Computed values

Formula, Space group, Case, Theory, Remark, E_surf [J/m^2]
YPtBi, F-43m, "(110) surface, 4.8 Å film", PBEsol, doubtful: it includes the strain energy of another functional's geometry, 1.1